Formula  Symmetry  System  Theory  Remark  Result
rhombohedral TaMoS3Se  R3m  Se_S^0 center (site 2 of 3), 24-atom host supercell, chemical potentials taken from the elemental phases  SevenNet-l3i5 (machine-learned potential)  doubtful: it includes the strain energy of another functional's geometry  ΔE_f 0.51 eV
triclinic Bi4Y3InO12  P1  -  MACE-MPA-0 (machine-learned potential)  -  bulk elastic modulus 80 GPa
CoNiCuAl2  P3m1  (11-20) surface, 3.9 Å film  mBEEF  -  work function φ 4.59 eV
tetragonal Ca2Pt4AgGa3  P-4m2  v_Ga^0 center (8-fold site), 30-atom host supercell, chemical potentials taken from the elemental phases  GGA-PBEsol  -  ΔE_f 1.78 eV
triclinic In7GaGeP7  P1  closely spaced impurity pair  r²SCAN  -  lattice constant a 8.287 Å; b 8.305 Å; lattice parameter c 13.88 Å; minimum Ge–Ge separation 3.848 Å
monoclinic TeSe2  C2/m  freestanding sheet, 4 layers thick  HSE06+D3  -  calculated band gap E_g 1.36 eV
TiCoAl2  -  (11-20) film, about 8 Å thick (on the ordered crystal's own axes), with Ge for the outermost Al  GGA-PBEsol  -  mean nearest-neighbor separation 2.482 Å; thickness between the outermost atoms 6.946 Å; separation between a replacement atom and the closest atom in the rest of the thin film 2.441 Å
monoclinic InNbO4  P2/c  (001)-oriented surface, 7.7 Å thick  GGA-PBEsol  -  surface energy σ 1.32 J m-2
tetragonal Pt6AgSn  P4/mmm  Li_Ag center, 1 of 4 replaced  r²SCAN+SOC  -  substitution energy E_sub -1.68 eV
orthorhombic LiAlSi2O6  C222  Hg_Al center, 1 of 4 replaced  WC  -  total magnetization of the cell 1 Bohr magnetons; maximum site-projected spin moment 0.171 Bohr magnetons
tetragonal MgZrRuRh  P4mm  Sn_Mg center, 1 of 8 replaced  HSEsol  -  mean density of states in a window of roughly ±0.4 eV centred on E_F 0.300 states/eV per atom
monoclinic NbCuTe2  P2_1/m  -  SevenNet-0 (machine-learned potential)  -  average volume per atom 22.9 Å³/atom
Nb3Au2  I4/mmm  Bi substituting for Nb (next to 5 Au and 9 Nb), 1 in 15  GGA-PBEsol  -  substitution energy E_sub 1.54 eV
monoclinic Lu2Ge2O7  C2/m  (110)-oriented surface, 16.1 Å thick  GGA-PBEsol  -  ionisation energy 6.83 eV
LiAgPb2Cl6  R3  neutral Ag-on-Pb antisite (site 1 of 2), 40-atom cell  r²SCAN  -  total magnetization of the cell 1 Bohr magnetons; maximum site-projected spin moment 0.136 Bohr magnetons
rhombohedral NpB2C  R-3m  B_C^0 center, 24-atom supercell  r²SCAN  -  mean density of states in a window of roughly ±0.4 eV centred on E_F 0.487 states/eV per atom; spin polarisation near the Fermi level 51.53 %; total magnetization of the cell 18.57 Bohr magnetons; maximum site-projected spin moment 3.246 Bohr magnetons
tetragonal TiTa2Ge2  P4/mbm  (100)-oriented surface, 6.7 Å thick  HSE  -  calculated band gap E_g 0.00 eV
ScCuIn  P-62m  (10-10) surface, 6.3 Å film  vdW-DF2  doubtful: it includes the strain energy of another functional's geometry  surface energy σ 1.03 J m-2
VPtSe4  -  freestanding sheet  HSEsol  doubtful  electron affinity (EA) 4.47 eV
trigonal ordered Ga0.25Al0.75P0.25As0.75  P3m1  v_As^0 center (next to 3 Al and 1 Ga), 32-atom supercell  SCAN0  -  calculated HOMO-LUMO gap 0.000 eV
Ag3Cu2Al3  R3m  -  r²SCAN  -  lattice constant a 2.834 Å; lattice parameter c 52.92 Å; theoretical density 7.196 g/cc; mean nearest-neighbor separation 2.682 Å; minimum distance between any two atoms 2.532 Å
cubic LiZrNiIn  F-43m  v_Zr^0 center, 32-atom host supercell, chemical potentials taken from the elemental phases  HSE  doubtful: it includes the strain energy of another functional's geometry  ΔE_f 2.13 eV
YRhPO  P4/nmm  (101) surface, 10.5 Å film  N12  -  mean density of states in a window of roughly ±0.2 eV centred on E_F 0.153 states/eV per atom
orthorhombic CoPSe  Pbca  (001)-oriented surface, 11.1 Å thick  r²SCAN+rVV10  doubtful: it includes the strain energy of another functional's geometry  surface energy σ 0.94 J m-2